DFT results

gamma-tellurium dioxide ((100) in-plane biaxial strain of -1%) was studied in DFT (PBE), where its hole effective mass mh* harmonically averaged over directions equals 3.175 m_0, its strain energy Es equals 0.819 meV/atom and its direction-averaged in-plane stress σip (positive for tension) equals -0.546 GPa.